Simulation summary

We ran DFT (PBE) on In$_{6}$WO$_{12}$ (space group R$\bar{3}$) and found that its a-axis lattice constant is 9.650 angstrom, its lattice parameter c is 9.065 angstrom, its crystal density is 7.255 g/cm³, its mean distance to the closest neighbouring atom is 2.045 angstrom and its mean separation ⟨d⟩ between indium and its 6 closest neighbors is 2.223 angstrom. As measured, it has a = 9.48, c = 8.941 Å (rhombohedral, powder, X-ray diffraction).